DFT results

rhombohedral LaPdZn2 [R3m] / AM05 / enthalpy of formation: -0.50 eV/atom
monoclinic Al2SeS [P2/m] / BLYP+D3(BJ) / conduction-band effective mass: 0.41 m₀